Calculated properties

formula	symmetry	case	theory	mean voltage for removing all the Li, by PBEsol+U [V]
MnLiSiO₄	P2₁2₁2₁	element: Li	PBEsol with each end's own U, and no V	5.58